Simulation summary

PBE0-D3(BJ)//ωB97X-D3(BJ) predicts that the reactant complex of the gas-phase abstraction Pt(MeCp)(CH3)3 + Cl → Pt(cyclo[C(CH2)CHCHCHCH])(CH3)3 + HCl (spin doublet) (remark: not checked against measurements) has an enthalpy at 298 K relative to the separated reactants of -125.7 kJ/mol.
PBE0-D3(BJ) gives gaseous Cu(hfac)2(NH2Me) (hfac: hexafluoroacetylacetonato) a dipole moment of 5.35 D, a HOMO energy of -7.50 eV, a calculated HOMO-LUMO gap of 4.55 eV, a zero-point energy of 533.1 kJ/mol, a standard entropy at 298 K of 808 J/(mol K) and a harmonic wavenumber of the strongest infrared band of 1281 cm-1.
RPBE gives a Ge dangling bond (backed by two Si and one Ge) near the interface of SiO2 on relaxed Si0.5Ge0.5(001) (0.9 Å into the Si0.5Ge0.5 from interface 1, total charge 0, reaction: Ge• + H2 → Ge-H + H) (remark: one path at one site in one model; the released atom ends up bonded, not free; the same calculation in HSE06 missed its lab check) a forward barrier of 1.59 eV, a reverse barrier of 1.21 eV and a reaction energy (final less initial state) of 0.38 eV.
harmonic transition-state theory on rev-vdW-DF2 gives Si2_ad → 2 Si_ad on Ru(0001) (remark: this method missed its lab check on barriers; an adsorbate's atoms are at most weakly bonded to each other) a log10 of the forward rate constant in s⁻¹ (200 °C) of 10.1, a log10 of the forward rate constant in s⁻¹ (300 °C) of 10.5 and a log10 of the forward rate constant in s⁻¹ (400 °C) of 10.8.
r2SCAN+rVV10 predicts that the band of the Hf-Cl stretch of Cl bonded to Hf (mixed with the motion of the slab's own bonds; 2 modes per cell) at the reacting site after the step Si-H* + HfCl4 → Si-HfCl3* + HCl on hydrogen-terminated Si-face 4H-SiC(0001) surface (one H on each surface Si) (in-plane cell area of 1.0 nm²) (remark: the product may have lower forms; less sure, as it couples to atoms that were held) has a share of the named motion in the band of 74 %.
harmonic transition-state theory on optB88-vdW//rev-vdW-DF2 gives *RuH(PF3)2 → *RuH(PF3) + *PF3 on the Al-terminated (100) facet of RuAl (remark: the same calculation in rev-vdW-DF2 missed its lab check on barriers; an adsorbate has partly split; only an estimate, as no saddle converged) a log10 of the backward rate constant in s⁻¹ (300 °C, per site at unit coverages) of -2.5.
harmonic transition-state theory on optB88-vdW//rev-vdW-DF2 predicts that bond scission in adsorbed SiBr3Cl yielding SiBr2Cl* + Br* on the Si/Ti-terminated (131) plane of the C54 polymorph of TiSi2 (Miller indices for a < b < c) (remark: the same calculation in rev-vdW-DF2 missed its lab check on barriers; it probably has a faster way to split; no saddle, as the path falls straight to the products; a reactant or product has no intact minimum) has a log10 of the backward rate constant in s⁻¹ (300 °C, per site at unit coverages) of -9.7.
RPBE ΔSCF on r2SCAN+rVV10 geometries gives a Mo atom (in Cl2MoO; bonded to O and 2 Cl, and to 2 Co of the surface) of reacted MoOCl4 (split into Cl2MoO (on Co) and 2 × Cl (on Co)) on bare Co(0001) surface (1.19 nm⁻² coverage) (remark: its lab check passed, but had no case like this; its calibration, in a metal, may not carry over; other products may be lower; about the mean of a spin-split line; less sure for a transition metal in a compound) a core-level Mo 3d5/2 binding energy (from the Fermi level, calibrated to one measured line) of 228.81 eV.